Calculated properties

1. RhPdRbF6 (space group Imma, #74): hybrid DFT (HSE06) computed band gap 3.1 eV
2. C8H11N3O3S (space group P-1): hybrid DFT (HSE06) computed band gap 4.7 eV
3. SrSbO2Br (space group Cmcm, #63): hybrid DFT (HSE06) computed band gap 4.0 eV
4. RhScNd2O6 (space group P2_1/c, #14): DFT (r2SCAN) (remark: 4f levels left out) computed band gap 2.1 eV
5. InBa2TlO5 (space group Ima2, #46): DFT (r2SCAN) computed band gap 0.7 eV
6. La2CaGeN (space group P4/mmm, #123): DFT (r2SCAN) computed band gap 0.0 eV
7. CdCaBaSb2 (space group Cmc2_1, #36): GW (G₀W₀@r²SCAN) computed band gap 1.1 eV
8. Mn3YbRa4O12 (space group R-3m, #166): hybrid DFT (HSE06) computed band gap 0.2 eV
9. SrBa2O3 (space group P-3m1, #164): hybrid DFT (HSE06) computed band gap 3.7 eV
10. HfSrSb2 (space group R3m, #160): hybrid DFT (HSE06) computed band gap 0.0 eV
11. Fe2ScSi2 (space group I4/mmm, #139): DFT (r2SCAN) computed band gap 0.0 eV
12. Ba2GdRuO6 (space group Fm-3m): hybrid DFT (HSE06) computed band gap 2.2 eV